formula  functional  result
monoclinic lanthanum oxyorthosilicate (10-1) deposited on trigonal neodymium oxyselenide (01-11)  r2SCAN+rVV10  work of separation per unit area 0.92 J m⁻²; smallest cross-interface atomic separation 2.39 Å; interface dipole -0.28 eV
B2 TbZn(110) deposited on rutile-type iridium oxide (100)  r2SCAN+rVV10  work of separation per unit area 5.77 J m⁻²; smallest cross-interface atomic separation 1.95 Å; contact potential difference -2.60 eV